Task: estimate the LDA result for BiSeCl in P2_1/m, No. 11.
Answer: volume 27.8 Å³/atom